DFT results

crystal & case & functional & remark & result \\
\hline
clean Ir(111) & band of the antisymmetric Ge-H stretch of GeH3 bonded to Ir (one mode per cell) at the reacting site after the step GeH4 → GeH3* + H*, 1.0 nm² cell & r2SCAN+rVV10 & not checked against measurements; the product may have lower forms & infrared intensity I$_{⊥}$ (per cell, field perpendicular to the surface plane) 0.3 km/mol \\
(2×1) Si(001) with H termination everywhere else & band of the antisymmetric Ge-H stretch of GeH3 bonded to Ge (2 modes per cell) at the reacting site after the step Ge2H6(g) → Ge2H5* + H* (at the two atoms of one dimer (bare Ge and bare Ge)), 2.4 nm² cell & r2SCAN+rVV10 & not checked against measurements; the product may have lower forms & infrared intensity I$_{⊥}$ (per cell, field perpendicular to the surface plane) 85 km/mol \\
(101) surface of α-cristobalite SiO$_{2}$ with 4.9 Q³ silanols/nm² & band of the rock of CH3 bonded to C (the higher in wavenumber of 2 such; 2 modes per cell) at the reacting site after the step O-H* + Hf(MeCp)2Me(OMe) → O-Hf(MeCp)2Me* + MeOH, 1.6 nm² cell & rev-vdW-DF2 & not checked against measurements; the product may have lower forms & infrared intensity I$_{⊥}$ (per cell, field perpendicular to the surface plane) 22 km/mol \\
β-Si3N4(0001) with 6.0 NH2 and 6.0 NH per nm² & band of the antisymmetric C-H stretch of CH3 bonded to N (the higher in wavenumber of 2 such; one mode per cell) at the reacting site before the step N-Hf(NH2)(NEtMe)2* + NH3 → N-Hf(NH2)2(NEtMe)* + HNEtMe (earlier: Hf(NEtMe)4 binds at N-H and loses NEtMe as HNEtMe, then NH3 replaces the grafted group's NEtMe with NH2, releasing HNEtMe), 1.5 nm² cell & DFT (PBEsol) & not checked against measurements & infrared intensity I$_{⊥}$ (per cell, field perpendicular to the surface plane) 0.1 km/mol \\
hydroxylated α-Al$_{2}$O$_{3}$(0001) surface with 15.3 bridging OH groups per nm² & band of the bend of OH bonded to two Al (the 3rd highest in wavenumber of 3 such; one mode per cell) at the reacting site before the step O-H* + SiPh(OMe)3 → O-SiPh(OMe)2* + MeOH, 1.4 nm² cell & rev-vdW-DF2 & not checked against measurements; less sure, as it couples to atoms that were held & infrared intensity I$_{⊥}$ (per cell, field perpendicular to the surface plane) 5.9 km/mol \\
(2×1)-O on W(110), 0.5 ML, threefold hollow adsorption & band of the rock of CH3 bonded to N (mixed with the antisymmetric N-C stretch of CH3 bonded to N; the 3rd highest in wavenumber of 3 such; 2 modes per cell) at the reacting site after the step SiMe3(NMe2) → SiMe3* + NMe2*, 1.1 nm² cell & DFT (PBEsol) & not checked against measurements; the product may have lower forms & infrared intensity I$_{⊥}$ (per cell, field perpendicular to the surface plane) 0.1 km/mol \\
hydroxylated ($\bar{1}$11) surface of monoclinic HfO$_{2}$ with 2.3 terminal OH/nm² and 2.3 bridging OH/nm² & band of the antisymmetric Hf-O stretch of O bonded to three Hf and Mo (mixed with the Mo-O stretch of OH bonded to Hf and Mo; the 3rd highest in wavenumber of 3 such; one mode per cell) at the reacting site after the step O-MoF5* + H2O → O-MoF4(OH)* + HF (earlier: MoF6 binds at O-H and loses F as HF), 1.3 nm² cell & DFT (PBEsol) & not checked against measurements; other bonds also changed, which the equation doesn't show; the product may have lower forms; less sure, as it couples to atoms that were held; rough, from few k-points & infrared band strength per cell, summed over the two in-plane axes 180 km/mol \\
amorphous InGaZnO$_{4}$ slab bearing 6.9 OH per square nanometer of surface & band of the bend of OH bonded to two Zn (the higher in wavenumber of 2 such; one mode per cell) at the reacting site after the step O-H* + MoO2Cl2 → O-MoO2Cl* + HCl, 1.2 nm² cell & r2SCAN+rVV10 & not checked against measurements; one small patch, and a learned potential made the glass; the product may have lower forms & infrared intensity I$_{⊥}$ (per cell, field perpendicular to the surface plane) 0.0 km/mol \\
clean Ru(0001) & band of the C-C stretch of CH bonded to two C and Ru (mixed with the bend of CH bonded to two C and Ru; the highest in wavenumber of 3 such; 2 modes per cell) at the reacting site before the step C5H5* → C5H4* + H* (earlier: Cp is adsorbed alone), 1.0 nm² cell & r2SCAN+rVV10 & not checked against measurements & infrared intensity I$_{⊥}$ (per cell, field perpendicular to the surface plane) 0.0 km/mol \\
H-passivated Si$_{0.5}$Ge$_{0.5}$(100)-2×1 surface with one H atom per dimer atom & band of the Ge-H stretch of GeH bonded to Ge and two Si (one mode per cell) at the reacting site after the step Si-H* + Hf(NEtMe)4 → Si-Hf(NEtMe)3* + HNEtMe, 1.2 nm² cell & r2SCAN+rVV10 & not checked against measurements; one random arrangement of the alloy; the product may have lower forms & infrared intensity I$_{⊥}$ (per cell, field perpendicular to the surface plane) 23 km/mol \\
hydroxylated β-Ga$_{2}$O$_{3}$(010) surface with 5.8 terminal and 5.8 bridging OH groups per nm² & band of the Ga-O stretch of OH bonded to Ga (mixed with the antisymmetric Ga-O stretch of OH bonded to two Ga; the 3rd highest in wavenumber of 3 such; 2 modes per cell), 1.4 nm² cell & DFT (PBEsol) & not checked against measurements; rough, from few k-points & infrared band strength per cell, summed over the two in-plane axes 210 km/mol \\